GGA-PBEsol run on wurtzite CdS (P63mc), on the lattice of HgS finished: hole eff. mass (directional harmonic avg.) = 0.312 mₑ; vs experimental value: unstrained CdS (P63mc): hole mass 0.8 m_e (300 K)
vdW-DF run on magnesium titanium trioxide (P4mm, tetragonal) (remark: doubtful) finished: hole eff. mass (directional harmonic avg.) = 1.411 mₑ
DFT-LDA run on AlGaO3 (R3c), +1.2% biaxial strain in the (0001) plane finished: hole eff. mass (directional harmonic avg.) = 1.616 mₑ, energy difference ΔE with respect to the unstrained lattice = 4.025 meV/atom, direction-averaged in-plane stress σip (positive for tension) = 6.313 GPa
r²SCAN run on InAl₅N₆ (Cm, monoclinic), (100) biaxial strain, ε = +1.2% (remark: doubtful) finished: hole eff. mass (directional harmonic avg.) = 1.088 mₑ
GGA-PBE run on Sc₂InAlN₄ (Cm, monoclinic) finished: hole eff. mass (directional harmonic avg.) = 0.491 mₑ
GGA-PBEsol run on LiCu₃Al₄O₈ (C2, monoclinic), (010) biaxial strain, ε = -0.5% (remark: doubtful) finished: hole eff. mass (directional harmonic avg.) = 6.068 mₑ
PBE+D3 run on CsPbClBr2 (P4/mmm) finished: hole eff. mass (directional harmonic avg.) = 0.172 mₑ, Hill-averaged shear modulus GH = 11.14 GPa, Hill Young's modulus EH = 29.18 GPa, elastic tensor component C11 = 57.72 GPa, elastic tensor component C12 = 7.13 GPa
LAK run on In₃AlN₄ (Pm, monoclinic) finished: hole eff. mass (directional harmonic avg.) = 0.331 mₑ
r²SCAN run on cubic AlLaO₃ (Pm-3m, cubic), +3% uniaxial deformation along [110], cell otherwise fixed finished: hole eff. mass (directional harmonic avg.) = 0.952 mₑ, energy difference ΔE with respect to the unstrained lattice = 11.96 meV/atom, uniaxial stress (+ tensile, − compressive) = 11.37 GPa
GGA-PBEsol run on AlBN₂ (P3m1, trigonal), (0001) biaxial strain, ε = -2% finished: hole eff. mass (directional harmonic avg.) = 0.862 mₑ, energy difference ΔE with respect to the unstrained lattice = 12.28 meV/atom, direction-averaged in-plane stress σip (positive for tension) = -12.19 GPa
r²SCAN run on titanium orthosilicate (C2/m, monoclinic), +3% uniaxial deformation along [010], cell otherwise fixed finished: hole eff. mass (directional harmonic avg.) = 2.004 mₑ, energy difference ΔE with respect to the unstrained lattice = 9.860 meV/atom, uniaxial stress (+ tensile, − compressive) = 10.69 GPa
GGA-PBEsol run on weberite-type Y₃TaO₇ (C222₁, orthorhombic) finished: hole eff. mass (directional harmonic avg.) = 1.843 mₑ